First-principles data

Compound; Case; Functional; Remark; Enthalpy at 298 K relative to the separated reactants [kJ/mol]
reaction intermediate of Ru(CH2CHCH2)2 + SiH2Cl2 → RuH(CH2CHCH2)2(SiHCl2) (oxidative addition, gas phase); singlet state, old and new bonds both present; r2SCAN-D4//ωB97X-D3(BJ); not checked against measurements; -170.5
reactant complex of the gas-phase reaction Ru(C2H5)Cp(CO)2 + Si(OH)4 → Ru(OSi(OH)3)(C2H5)(CO)2 + CpH; "singlet; second reactant: a molecular model of a silanol, in a model with no Si-H; surface modeled: silica"; r2SCAN-D4//ωB97X-D3(BJ); not checked against measurements; -26.6
the product complex of the gas-phase ligand exchange Pt(CH3)2(cod) + BH3 → PtH(CH3)(cod) + BH2CH3; "singlet; cod: 1,5-cyclooctadiene"; PW6B95-D3(BJ)//ωB97X-D3(BJ); not checked against measurements; -138.5
the reactant complex of the gas-phase abstraction Ni(tmeda)Cl2 + SiH3 → Ni(tmeda)Cl + SiH3Cl; "doublet; tmeda: tetramethylethylenediamine"; ωB97M-V//ωB97X-D3(BJ); not checked against measurements; -119.0
product complex of the gas-phase ligand exchange MoO2Br2 + Al(N(CH3)2)3 → MoO2(N(CH3)2)Br + Al(N(CH3)2)2Br; S = 0; r2SCAN-D4//ωB97X-D3(BJ); not checked against measurements; -228.1
intermediate of the gas-phase reaction Hf(CH3O)(MeCp)2(CH3) + cyclo[OSiH2OSiH2] → Hf(OSiH2OSiH2OCH3)(MeCp)2(CH3); "singlet, with both the old and the new bonds; second reactant: a molecular model of a siloxane ring of two Si; surface modeled: silica"; PBE0-D3(BJ)//ωB97X-D3(BJ); not checked against measurements; -93.7
product adduct of MoO(NH2)F3 and SiF(NH2)3 resulting from the gas-phase reaction between MoOF4 and Si(NH2)4; "singlet; second reactant: a molecular model of an amino group; surface modeled: silicon nitride"; r2SCAN-D4//ωB97X-D3(BJ); not checked against measurements; -132.7
reactant complex of the gas-phase abstraction Ru(C6H6)(chd) + H → Ru(cyclo[CH2CHCHCHCHCH])(C6H6) + H2; "doublet; chd: 1,3-cyclohexadiene"; r2SCAN-D4//ωB97X-D3(BJ); not checked against measurements; -77.9
the product complex of the gas-phase silylation Rh(CH2CHCH2)3 + SiHCl3 → Rh(CH2CHCH2)2(SiCl3) + CH3CHCH2; singlet; ωB97M-V//ωB97X-D3(BJ); not checked against measurements; -126.9
an intermediate of the gas-phase ligand exchange RhCl(PF3)2 + Al(CH3)3 → Rh(CH3)(PF3)2 + Al(CH3)2Cl; singlet, with both the old and the new bonds; PBE0-D3(BJ)//ωB97X-D3(BJ); not checked against measurements; -166.8
pre-reaction complex for the gas-phase abstraction reaction InF3 + CH3 → InF2 + CH3F; doublet spin state; PBE0-D3(BJ)//ωB97X-D3(BJ); not checked against measurements; -52.6
product complex of the gas-phase reaction CoCp(CO)2 + SiCl(OSiH3)3 → CoCl(CO)2 + Si(OSiH3)3(cyclo[CHCHCHCHCH]); "singlet; second reactant: a molecular model of a chloride; surface modeled: silica"; PBE0-D3(BJ)//ωB97X-D3(BJ); not checked against measurements; 104.1
pre-reaction complex of the gas-phase oxidative addition Co(CO)3 + H2O → CoH(OH)(CO)3; doublet spin state; ωB97M-V//ωB97X-D3(BJ); not checked against measurements; -24.9
the reactant complex of the gas-phase abstraction ScCl3 + SiCl3 → ScCl2 + SiCl4; doublet; ωB97M-V//ωB97X-D3(BJ); not checked against measurements; -67.4
product complex (PC) for the ligand exchange BBr3(g) + Al(CH3)3(g) → BBr2CH3(g) + Al(CH3)2Br(g); S = 0; r2SCAN-D4//ωB97X-D3(BJ); not checked against measurements; -165.9
product complex of the gas-phase reaction Si(CH3)3(NHSi(CH3)3) + Si(O)(OSiH3)3 → Si(CH2)(CH3)2(NHSi(CH3)3) + Si(OH)(OSiH3)3; "doublet; second reactant: a molecular model of a non-bridging oxygen, which is an Si-O radical; surface modeled: silica"; ωB97M-V//ωB97X-D3(BJ); not checked against measurements; -127.6
association complex formed by SiCl(CH3)3 and BH3 in the gas phase before they exchange ligands to yield SiHCl(CH3)2 and BH2CH3; S = 0; PW6B95-D3(BJ)//ωB97X-D3(BJ); not checked against measurements; -29.0
reactant complex of the gas-phase abstraction Rh(acac)(cod) + OH → Rh(CH3C(O)CHC(CH2)O)(cod) + H2O; "doublet; acac: acetylacetonate, cod: 1,5-cyclooctadiene"; r2SCAN-D4//ωB97X-D3(BJ); not checked against measurements; -151.2
intermediate formed when GaF3 undergoes gas-phase ligand exchange with AlCl3 to yield GaClF2 and AlCl2F; singlet state, old and new bonds both present; PW6B95-D3(BJ)//ωB97X-D3(BJ); not checked against measurements; -183.0
pre-reaction complex for the gas-phase abstraction reaction Ga(CH3)3 + Cl → Ga(CH2)(CH3)2 + HCl; doublet spin state; ωB97M-V//ωB97X-D3(BJ); not checked against measurements; -165.8
product complex of the gas-phase reaction Al(CH3CH(CH3)O)(CH3)2 + Si(OH)(OSiH3)3 → Al(OSi(OSiH3)3)(CH3)2 + CH3CH(CH3)OH; "singlet; second reactant: a molecular model of a lone silanol; surface modeled: silica"; r2SCAN-D4//ωB97X-D3(BJ); not checked against measurements; -151.8
the reactant complex of the gas-phase reaction Ru(EtCp)(dmpd) + Si(OH)4 → Ru(OSi(OH)3)(EtCp) + Hdmpd; "singlet; second reactant: a molecular model of a silanol, in a model with no Si-H; surface modeled: silica; Hdmpd: 2,4-dimethyl-1,3-pentadiene, dmpd: 2,4-dimethylpentadienyl"; r2SCAN-D4//ωB97X-D3(BJ); not checked against measurements; -38.0
product complex of the gas-phase reaction Si(CH3)3(OCH3) + Si(OH)3(Si(OH)3) → Si(CH3)3(Si(OH)3) + Si(OH)3(OCH3); "singlet; second reactant: a molecular model of an oxygen vacancy, which is an Si-Si bond; surface modeled: silica"; ωB97M-V//ωB97X-D3(BJ); not checked against measurements; -65.6
reaction intermediate of Ru(C6H6) + H2 → RuH2(C6H6) (oxidative addition, gas phase); on the triplet surface, with both reactant-side and product-side bonds; r2SCAN-D4//ωB97X-D3(BJ) (ωB97X-V for some structures); not checked against measurements; -98.9
association complex formed by HfCl4 and Zn(C2H5)2 in the gas phase before they exchange ligands to yield Hf(C2H5)Cl3 and Zn(C2H5)Cl; S = 0; r2SCAN-D4//ωB97X-D3(BJ); not checked against measurements; -25.2
association complex formed by WCl6 and AlH3 in the gas phase before they exchange ligands to yield WHCl5 and AlH2Cl; S = 0; PW6B95-D3(BJ)//ωB97X-D3(BJ); not checked against measurements; -37.4
gas-phase complex formed between WCl5 and cyclic NHSiH2NHSiH2 before they react to yield W(NHSiH2NHSiH2Cl)Cl4; "doublet; second reactant: a molecular model of a silazane ring of two Si; surface modeled: silicon nitride"; PBE0-D3(BJ)//ωB97X-D3(BJ); "not checked against measurements; a structure keeps a stray imaginary mode; strong spin-orbit coupling is left out"; -104.6
the reactant complex of the gas-phase ligand exchange WOCl4 + AlH3 → WH(O)Cl3 + AlH2Cl; singlet; PBE0-D3(BJ)//ωB97X-D3(BJ); not checked against measurements; -97.7
reactant complex of the gas-phase reaction Al(CH3CH(CH3)O)(CH3)2 + Si(OH)(CH3)(OSiH3)2 → Al(OSi(CH3)(OSiH3)2)(CH3)2 + CH3CH(CH3)OH; "singlet; second reactant: a molecular model of a silanol beside a methyl; surface modeled: a low-k organosilicate"; ωB97M-V//ωB97X-D3(BJ); not checked against measurements; -99.8
product complex of the gas-phase protolysis CoCp2 + N2H4 → Co(NH2NH)Cp + CpH; doublet spin state; PW6B95-D3(BJ)//ωB97X-D3(BJ); not checked against measurements; 79.6
reactant complex of the gas-phase silylation Ni(acac)2 + Si2H6 → Ni(SiH3)(acac) + SiH3OC(CH3)(CHC(CH3)(O)); "triplet; acac: acetylacetonate"; PW6B95-D3(BJ)//ωB97X-D3(BJ); "not checked against measurements; a ground state's spin is unsure"; -25.3
the reactant complex of the gas-phase reaction Si(CH3)2(N(CH3)2)2 + cyclo[NHSiH2NHSiH2] → Si(CH3)2(N(CH3)2)(NHSiH2NHSiH2N(CH3)2); "singlet; second reactant: a molecular model of a silazane ring of two Si; surface modeled: silicon nitride"; PBE0-D3(BJ)//ωB97X-D3(BJ); "not checked against measurements; a structure keeps a stray imaginary mode"; -23.5